{"formula": "chalcopyrite copper gallium diselenide(110)", "case": "7.9-Å-thick slab", "xc": "GGA-PBEsol", "ionization potential (IP) [eV]": 5.18}
{"formula": "zinc silicon nitride (ZnSiN2)", "sg": "R3m, No. 160", "case": "(11-20)-oriented surface, 7.6-Å-thick slab", "xc": "HSE06@PBE", "ionization potential (IP) [eV]": 6.47}
{"formula": "aluminum tantalate (AlTaO4)", "sg": "C2/m, No. 12", "case": "(001)-oriented surface, 18.6-Å-thick slab", "xc": "WC", "ionization potential (IP) [eV]": 6.91}
{"formula": "Bi2Sb2SeTe5", "case": "neutral tellurium vacancy (V_Te) (site 3 of 5) in a sheet, 20 atoms per supercell", "xc": "HSE", "remark": "doubtful", "ionization potential (IP) [eV]": 4.71}
{"formula": "Li3Na3Sb2(11-20)", "sg": "P3m1, No. 156", "case": "12.7-Å-thick slab", "xc": "HSE06@PBE", "ionization potential (IP) [eV]": 4.00}
{"formula": "lithium manganese arsenate (LiMnAsO4)", "sg": "I-4, No. 82", "case": "(100)-oriented surface, 10.0-Å-thick slab", "xc": "GGA-PBE", "ionization potential (IP) [eV]": 6.04}
{"formula": "AsCl3I3Sb", "sg": "P3, No. 143", "case": "2D sheet, thickness 1 layer", "xc": "PBE+D3(BJ)", "remark": "doubtful", "ionization potential (IP) [eV]": 6.80}
{"formula": "Br5Mg4P(10-10)", "sg": "P-62m, No. 189", "case": "20.4-Å-thick slab", "xc": "PBE0@PBE", "ionization potential (IP) [eV]": 6.49}
{"formula": "CsKSnCl6", "sg": "F-43m", "case": "(110) surface, 14.9 Å film", "xc": "WC", "ionization potential (IP) [eV]": 7.23}
{"formula": "AsMgNa(001)", "sg": "P4/nmm, No. 129", "case": "7.2-Å-thick slab", "xc": "GGA-PBEsol", "ionization potential (IP) [eV]": 3.05}
{"formula": "CSi3(11-20)", "sg": "R3m, No. 160", "case": "3.4-Å-thick slab", "xc": "DFT-LDA", "ionization potential (IP) [eV]": 5.05}
{"formula": "zincblende indium phosphide(110)", "case": "4.2-Å-thick slab", "experiment": "ionisation energy = 5.69 eV (zincblende, (110) face, 300 K, photoemission)", "xc": "PBE0@PBE", "ionization potential (IP) [eV]": 6.18}
{"formula": "GaInP2(11-20)", "sg": "P3m1, No. 156", "case": "6.0-Å-thick slab", "xc": "LAK", "ionization potential (IP) [eV]": 5.83}
{"formula": "4H-germanium(0001)", "case": "H-passivated thin film, t = 13.3 Å", "xc": "DFT-LDA", "ionization potential (IP) [eV]": 4.31}
{"formula": "zincblende aluminum phosphide(110)", "case": "5.8-Å-thick slab", "xc": "SCAN", "ionization potential (IP) [eV]": 5.80}
{"formula": "scandium nitride (ScN)", "case": "(110)-oriented film, roughly 10 angstroms thick", "xc": "revPBE", "ionization potential (IP) [eV]": 2.81}